Simulation summary

Formula & Symmetry & Case & Functional & Remark & Result \\
\hline
Sr$_2$ZrReO$_6$ & I4/m & - & r²SCAN & - & magnetic moment 0.0 μB/atom \\
Fe$_4$Sc$_2$O$_9$ & R$\bar{3}$c & - & r2SCAN+U & - & formation energy -2.4 eV/atom \\
HfCo$_3$(0001) slab & R$\bar{3}$m & - & r²SCAN & - & surface energy 2.4 J/m2 \\
SrFe$_2$Si$_2$(105) slab & I4/mmm & spin-paired calculation & GGA-PBEsol & - & work function 3.2 eV \\
Rb$_3$TlAt$_4$ & R$\bar{3}$m & - & r2SCAN+rVV10 & - & density 5.40 g/cm³; energy above competing phases 11 meV/atom \\
Fe8Ge2Si9 & Cmmm & - & r²SCAN & - & largest atomic moment 0.11 μB; magnetisation 0.00 T; size of the spin polarisation at Fermi level 0.00 % \\
Sc$_2$TiCoC$_3$ & P4/mmm & - & GGA-PBEsol & the magnetic order is undecided & largest atomic moment 1.15 μB; magnetisation 0.23 T; size of the spin polarisation at Fermi level 9 %; lead of parallel spins over the best other order 4 meV per magnetic atom \\
MgNi$_4$O$_8$ & R$\bar{3}$m & - & r2SCAN+U & - & magnetic moment 0.0 μB/atom \\
Ho$_8$Os$_6$Ir$_{18}$B$_5$ & Pm$\bar{3}$m & - & r²SCAN & - & bulk modulus 245 GPa \\
NiMnTi2N4 & Pmmn & - & r²SCAN & - & largest atomic moment 3.07 μB; magnetisation 0.00 T; size of the spin polarisation at Fermi level 0.00 %; lead of parallel spins over the best other order -65 meV per magnetic atom \\
Sr$_2$YBiSe$_5$ & C2 & - & r²SCAN & - & formation energy -1.7 eV/atom \\
V9InSn2 & P4/mmm & (110) surface & r²SCAN & - & work function 4.5 eV \\